Ti5Ru4Ga [P4/mmm] | r2SCAN | free-carrier plasma energy without interband screening 2.88 eV | lowest principal unscreened plasma frequency 2.05 eV | position of the lowest plasmon resonance 12.90 eV | solar-weighted absorptance of an optically thick sample 43 % | light transmittance τ_v of a 10 nm layer 12 % | spectral width of the indefinite-permittivity range 0.00 eV
SrMg11Zn [C2/m] | r2SCAN | free-carrier plasma energy without interband screening 4.54 eV | lowest principal unscreened plasma frequency 4.12 eV | position of the lowest plasmon resonance 10.59 eV | Q_LSP (−ε′/ε″) at 633 nm 1.6 | solar-weighted absorptance of an optically thick sample 17 % | light transmittance τ_v of a 10 nm layer 23 %
Cu4Zn5Al [C2/m] | r2SCAN | free-carrier plasma energy without interband screening 7.08 eV | lowest principal unscreened plasma frequency 5.96 eV | position of the lowest plasmon resonance 13.61 eV | Q_LSP (−ε′/ε″) at 633 nm 1.2 | solar-weighted absorptance of an optically thick sample 23 % | light transmittance τ_v of a 10 nm layer 26 %
Y2Ni3RhSi4 [P-4m2] | r2SCAN | free-carrier plasma energy without interband screening 4.42 eV | lowest principal unscreened plasma frequency 3.75 eV | position of the lowest plasmon resonance 17.70 eV | Q_LSP (−ε′/ε″) at 633 nm 0.03 | solar-weighted absorptance of an optically thick sample 45 % | light transmittance τ_v of a 10 nm layer 31 %
YScIn [P6_3/mmc] | r2SCAN | free-carrier plasma energy without interband screening 2.78 eV | lowest principal unscreened plasma frequency 2.56 eV | position of the lowest plasmon resonance 12.74 eV | Q_LSP (−ε′/ε″) at 633 nm 0.06 | solar-weighted absorptance of an optically thick sample 49 % | light transmittance τ_v of a 10 nm layer 33 %
Ni8Ge2As [Immm] | r2SCAN | free-carrier plasma energy without interband screening 3.42 eV | lowest principal unscreened plasma frequency 2.76 eV | position of the lowest plasmon resonance 18.39 eV | Q_LSP (−ε′/ε″) at 633 nm 0.48 | solar-weighted absorptance of an optically thick sample 38 % | light transmittance τ_v of a 10 nm layer 31 %
gallium [Cmcm] | r2SCAN | free-carrier plasma energy without interband screening 10.65 eV | lowest principal unscreened plasma frequency 9.62 eV | position of the lowest plasmon resonance 13.76 eV | Q_LSP (−ε′/ε″) at 633 nm 0.74 | solar-weighted absorptance of an optically thick sample 16 % | light transmittance τ_v of a 10 nm layer 7 %
Y2MnRuSi2 [P-4m2] | r2SCAN | free-carrier plasma energy without interband screening 2.79 eV | lowest principal unscreened plasma frequency 2.49 eV | position of the lowest plasmon resonance 16.29 eV | Q_LSP (−ε′/ε″) at 633 nm 0.11 | solar-weighted absorptance of an optically thick sample 49 % | light transmittance τ_v of a 10 nm layer 33 %